Computed values

Calculations on the pre-reactive complex for gas-phase ligand exchange between SnH3Cl and BH3 to form SnH4 and BH2Cl (spin singlet) with ωB97X-D3(BJ) yield a r_Sn–Cl (bond cleaved in the reaction) of 2.33 Å, a Mayer bond order (MBO) of the Sn–Cl bond cleaved during the reaction of 0.95, a r_B–H (bond cleaved in the reaction) of 1.30 Å, a Mayer bond order (MBO) of the B–H bond cleaved during the reaction of 0.55, a r(Sn–H) for the bond made in the reaction of 1.89 Å and a Mayer bond index of the Sn-H bond that the reaction creates of 0.40. Calculations on the SnCl2 + SiHCl3 → Sn(SiCl3)Cl + HCl silylation transition state in the gas phase (on the S = 0 spin surface) with ωB97X-D3(BJ) yield an interatomic distance R(Sn-Cl) of the cleaving bond of 2.68 Å, a Sn–Cl Mayer BO (bond being broken) of 0.51, an interatomic distance R(H-Si) of the cleaving bond of 1.89 Å, a H–Si Mayer BO (bond being broken) of 0.31, a distance between the Sn and Si atoms of the bond being made of 2.81 Å and a Mayer bond order between the bond-forming Sn and Si atoms of 0.53. With ωB97X-D3(BJ), we obtain for SnCl2 + SiH2Cl2 → SnHCl + SiHCl3 (gas-phase ligand exchange) a Sn–Cl bond distance (reacting bond, first reactant) of 2.35 Å, a first-reactant Mayer bond order for the Sn–Cl bond that undergoes reaction of 1.01, a Hirshfeld charge q_Sn in reactant 1 of 0.49 e, a length of the reacting Si–H bond in the second reactant of 1.47 Å, a MBO of the reacting Si–H bond in reactant 2 of 0.94 and a Hirshfeld charge on Si in the second reactant of 0.35 e.